Simulation summary

crystal	case	theory	remark	energy of the initial state relative to the neutral dangling bond alone, H2 in the gas and a hole at the valence edge of Si0.5Ge0.5 [eV]	energy of the final state relative to the neutral dangling bond alone, H2 in the gas and a hole at the valence edge of Si0.5Ge0.5 [eV]
a Si dangling bond (backed by one Ge, one O and one Si) near the interface of SiO2 on Si0.5Ge0.5(001) strained to Si	0.7 Å into the Si0.5Ge0.5 from interface 2, total charge +1, reaction: among the atoms of Si-H + H on an anion, a step that breaks O-H and forms H-H	HSE06 hybrid DFT	one path at one site in one model; the H2 is bound to the site; this method missed its lab check	0.28	0.43